Sc₃Ir₂Zn (No. 123), (110) facet, 9.0 Å thin film / PET-OMAD-S (machine-learned potential) / surface energy 1.60 J/m²
AuCuZn2 (Pmmn), (100) surface, 11.0 Å film / r2SCAN+D3(BJ)-ATM (remark: doubtful: it includes the strain energy of another functional's geometry) / surface energy 1.22 J/m²
CdSiN₂ (No. 33), (010) facet, 10.0 Å thin film / SevenNet-0 (machine-learned potential) / surface energy 1.51 J/m²
CdTe (Pbca), (010) surface, 4.6 Å film / HISS+SOC (remark: doubtful: it includes the strain energy of another functional's geometry) / surface energy 0.16 J/m²
YPdGe2 (P21/m), (010) surface, 8.5 Å film / MACE-MPA-0 (machine-learned potential) / surface energy 0.84 J/m²
TiNbWAl (No. 99), (110) facet, 9.2 Å thin film / PET-OMat-S (machine-learned potential) / surface energy 2.19 J/m²
SrAl₂ (No. 191), (11-20) facet, 11.6 Å thin film / r2SCAN meta-GGA (remark: doubtful: it includes the strain energy of another functional's geometry) / surface energy 1.08 J/m²
Zn4SSe3 (P3m1), (11-20) surface, 9.8 Å film / SCAN+rVV10 (remark: doubtful: it includes the strain energy of another functional's geometry) / surface energy 0.48 J/m²
InGa₃Al₂N₆ (No. 157), (10-10) facet, 14.5 Å thin film / r2SCAN+rVV10 / surface energy 2.37 J/m²
LiC₂HO₂ (No. 2), (010) facet, 9.4 Å thin film / DFT-LDA (remark: doubtful: it includes the strain energy of another functional's geometry) / surface energy 0.34 J/m²
CdZn3S4 (Cm), (010) surface, 5.8 Å film / GAM (remark: doubtful: it includes the strain energy of another functional's geometry) / surface energy 0.37 J/m²
Sc₂Ni₃Si (No. 194), (10-10) facet, 4.3 Å thin film / HSE06 hybrid DFT (remark: doubtful: it includes the strain energy of another functional's geometry) / surface energy 1.78 J/m²
HfRhGe (No. 189), (10-10) facet, 17.0 Å thin film / r2SCAN meta-GGA / surface energy 2.38 J/m²
PtAs (No. 194), (10-10) facet, 13.4 Å thin film / HSE06 hybrid DFT (remark: doubtful: it includes the strain energy of another functional's geometry) / surface energy 0.58 J/m²
TiCu₂ (No. 194), (10-10) facet, 8.3 Å thin film / EAM (force field) / surface energy 1.64 J/m²
ScTaO₄ (No. 31), (100) facet, 5.9 Å thin film / DFT (PBEsol) / surface energy 0.54 J/m²